Computed values

## Gd2IrTe in Pnma
r2SCAN+rVV10 results
V/N: 26 Å^3/atom